1. F interstitial at the Σ3(112)[1$\bar{1}$0] symmetric tilt boundary in CaF2-type CoSi$_{2}$, most favorable interstitial site, 1 solute per 1.04 nm² of boundary: r²SCAN (remark: not checked against measurements) segregation energy from its most stable form, which pushes one Co off its site into an interstice, in bulk CoSi2 (negative if bound) -1.34 eV
2. interstitial B at the coincidence interface of Si-terminated CoSi2(111) with N-terminated wurtzite AlN(000-1), area per solute 1.10 nm², supercell with 9:13 surface cells, rotation angle 13.9°, in-plane strains in AlN of 0.7% and 0.7%: RPBE (remark: not checked against measurements; an idealized interface, with no sites tried inside the AlN; it's nearly two separate defects in one place; may depend strongly on the coverage) segregation energy from its most stable form, which pushes one Co off its site into an interstice, in bulk CoSi2 (negative if bound) (most stable site) -1.21 eV